When CsLi3Cl4 [I-4m2] is calculated with PET-MAD, harmonic (on a structure that the potential relaxed and DFT didn't), the frequency of the softest zone-centre optic mode with a machine-learning interatomic potential (negative when imaginary) is 59 cm⁻¹, the highest Γ-point phonon frequency without LO-TO splitting (machine-learning potential) is 401 cm⁻¹, the phonon ω_min over cell-doubling q (ML potential, < 0 if imaginary) is 28 cm⁻¹, the most negative phonon frequency (MLIP, 0 if no imaginary modes) is 0 cm⁻¹, the highest phonon frequency from a machine-learned interatomic potential is 414 cm⁻¹ and the ⟨ωph⟩ (ML potential) is 190 cm⁻¹.
We ran PET-MAD, harmonic (on a structure that the potential relaxed and DFT didn't) on Ca₂BiO₄ [Pbam] and found that its frequency of the softest zone-centre optic mode with a machine-learning interatomic potential (negative when imaginary) is 71 cm⁻¹, its highest Γ-point phonon frequency without LO-TO splitting (machine-learning potential) is 486 cm⁻¹, its phonon ω_min over cell-doubling q (ML potential, < 0 if imaginary) is -431 cm⁻¹, its most negative phonon frequency (MLIP, 0 if no imaginary modes) is -431 cm⁻¹ and its highest phonon frequency from a machine-learned interatomic potential is 500 cm⁻¹.